Computed values

When Ge substituting for Sb (next to 3 Ag) in Ba2AgAuSb2 in P-6m2 (1 in 8) is calculated with HSE06, the density of states within about 0.4 eV of the Fermi energy is 0.193 states/eV per atom.

We ran HSE06 on neutral Oᵢ in ordered ScTe₀.₅S₀.₅ in P6₃/mmc, No. 194 (32 atoms/cell) and found that its density of states within about 0.4 eV of the Fermi energy is 0.322 states/eV per atom.

We ran r²SCAN+rVV10 on a neutral Al-on-Ge antisite (site 2 of 2) in Fe2AlGe in Pm-3m (32-atom cell) and found that its density of states within about 0.4 eV of the Fermi energy is 0.617 states/eV per atom, its spin polarization near the Fermi level is -38.77 %, its net spin magnetic moment per cell is 3.978 μ_B and its largest atomic spin magnetic moment is 1.032 μ_B.

When Al_Cr (site 1 of 2) in BiCr₄Se₈ in R3̄m, No. 166 (1 out of 8) is calculated with r2SCAN, the density of states within about 0.4 eV of the Fermi energy is 0.336 states/eV per atom, the spin polarization near the Fermi level is 71.58 %, the net spin magnetic moment per cell is 19.21 μ_B and the largest atomic spin magnetic moment is 3.216 μ_B.

When Cd_Si in dizirconium silicide in I4/mcm, No. 140 (dopant: Cd, 12.5%) is calculated with r2SCAN, the density of states within about 0.4 eV of the Fermi energy is 0.645 states/eV per atom.

We ran r²SCAN+SOC on a neutral Si-on-Ir antisite in SrIr2Si2 in I4/mmm (45-atom cell) and found that its density of states within about 0.4 eV of the Fermi energy is 0.311 states/eV per atom.

We ran r²SCAN+SOC on neutral Heᵢ in SnGa₃Pt₄Ba₂ in P4̄m2, No. 115 (30 atoms/cell) and found that its density of states within about 0.4 eV of the Fermi energy is 0.451 states/eV per atom.

We ran LDA on Bi_Sn in ζ′-SnAu₅ (1 out of 4) and found that its density of states within about 0.4 eV of the Fermi energy is 0.302 states/eV per atom.

When S substituting for O (site 4 of 4) in MgTi2O4 in R3m (1 in 16) is calculated with PBEsol, the density of states within about 0.4 eV of the Fermi energy is 0.510 states/eV per atom.

When SrAgZn in P-62m is calculated with r²SCAN+D3(BJ), the density of states within about 0.4 eV of the Fermi energy is 0.600 states/eV per atom.

When neutral V_N (site 2 of 3) in CrTi₂N₃ in P3̄m1, No. 164 (48 atoms/cell) is calculated with r2SCAN, the density of states within about 0.4 eV of the Fermi energy is 0.340 states/eV per atom, the spin polarization near the Fermi level is -22.59 %, the net spin magnetic moment per cell is 16.5 μ_B and the largest atomic spin magnetic moment is 2.390 μ_B.

When Ga₆ZnHf in P4/mmm, No. 123 is calculated with HSE06, the density of states within about 0.4 eV of the Fermi energy is 0.334 states/eV per atom.

When Pt₂VTa₅ in P4̄m2, No. 115 is calculated with SCAN+rVV10, the density of states within about 0.4 eV of the Fermi energy is 0.842 states/eV per atom, the spin polarization near the Fermi level is 11.88 % and the largest atomic spin magnetic moment is 1.071 μ_B.

We ran HSE06 on IrTaSi in Pnma, No. 62 and found that its density of states within about 0.4 eV of the Fermi energy is 0.173 states/eV per atom.

We ran HSE06 on Lu_Sn in Cr3Si-type SnMo₃ (1 out of 8) and found that its density of states within about 0.4 eV of the Fermi energy is 0.454 states/eV per atom.

When Sn_In (5-fold site) in In₃GeO₆ in Cmc2₁, No. 36 (1 out of 12) is calculated with rMS-RPBEl, the density of states within about 0.4 eV of the Fermi energy is 0.087 states/eV per atom.

When neutral Ca_Ag (site 1 of 3) in Al₆Ag₆Ca in C2/m, No. 12 (26 atoms/cell) is calculated with HSE06, the density of states within about 0.4 eV of the Fermi energy is 0.221 states/eV per atom.

When Ti_Nb in Rh₂Ru₄NbTa in P4/mmm, No. 123 (1 out of 4) is calculated with r2SCAN, the density of states within about 0.4 eV of the Fermi energy is 0.938 states/eV per atom.

When Sn₂Te₃ in C2/m, No. 12 is calculated with rev-vdW-DF2, the density of states within about 0.4 eV of the Fermi energy is 0.550 states/eV per atom.

When Co_Pt (site 3 of 4) in Pd₃Pt₄TiSi₈ in Pm, No. 6 (1 out of 8) is calculated with HSE06, the density of states within about 0.4 eV of the Fermi energy is 0.268 states/eV per atom.

We ran LDA on a neutral Mg-on-Sb antisite (5-fold site) in MgLa2Ni4Sb3 in P-4m2 (30-atom cell) and found that its density of states within about 0.4 eV of the Fermi energy is 0.621 states/eV per atom.

We ran HSE06 on a neutral Ti-on-Sb antisite in Ti2TaSb in P42/mmc (32-atom cell) and found that its density of states within about 0.4 eV of the Fermi energy is 0.942 states/eV per atom.

When LaAuZn2Ge in I4mm is calculated with optB88-vdW, the density of states within about 0.4 eV of the Fermi energy is 0.391 states/eV per atom.

We ran TM on PdCo₃ in I4/mmm, No. 139 and found that its density of states within about 0.4 eV of the Fermi energy is 0.953 states/eV per atom, its spin polarization near the Fermi level is -70.19 % and its largest atomic spin magnetic moment is 1.876 μ_B.

When CoRhTa₂ in Pmmm, No. 47 is calculated with PBEsol, the density of states within about 0.4 eV of the Fermi energy is 0.902 states/eV per atom, the Voigt–Reuss–Hill shear modulus is 54.27 GPa, the Hill Young's modulus EH is 151.9 GPa, the Poisson's ratio νH in the Hill approximation is 0.399, the polycrystalline longitudinal sound velocity is 4.656 km s⁻¹ and the polycrystalline shear wave velocity is 1.906 km s⁻¹.

We ran r2SCAN on CaHf2Ni9 in R-3m and found that its density of states within about 0.4 eV of the Fermi energy is 0.870 states/eV per atom, its spin polarization near the Fermi level is -26.17 % and its largest atomic spin magnetic moment is 0.309 μ_B.

We ran PBEsol on Nb_Rh in Rh₃W in P6₃/mmc, No. 194 (1 out of 18) and found that its density of states within about 0.4 eV of the Fermi energy is 0.739 states/eV per atom.

When neutral V_Y (next to 3 In, 3 Sn and 2 Y) in Sn₃In₃Y₁₀ in P6̄2m, No. 189 (32 atoms/cell) is calculated with HSE12, the density of states within about 0.4 eV of the Fermi energy is 0.561 states/eV per atom.

We ran LDA on neutral Y_Al in AlY₂CaO in P4/mmm, No. 123 (30 atoms/cell) and found that its density of states within about 0.4 eV of the Fermi energy is 0.696 states/eV per atom.

We ran HSEsol on Ga_Sn (site 1 of 3) in Sn₄AuSb₃ in Pmn2₁, No. 31 (1 out of 16) and found that its density of states within about 0.4 eV of the Fermi energy is 0.171 states/eV per atom.

When Ag substituting for Al (site 1 of 2) in D022 TaAl3 in I4/mmm (1 in 27) is calculated with BEEF-vdW, the density of states within about 0.4 eV of the Fermi energy is 0.247 states/eV per atom.

We ran rVV10 on USbBi in P4/nmm, No. 129 and found that its density of states within about 0.4 eV of the Fermi energy is 1.875 states/eV per atom and its largest atomic spin magnetic moment is 1.991 μ_B.